First-principles data

rev-vdW-DF2 gives Ag2BiSbO2S2 in Imma (remark: doubtful: the cell and its end members may not have kept one structure) a mixing energy relative to AgBiOS and AgSbOS in the P4/nmm structure of -10.68 meV per atom.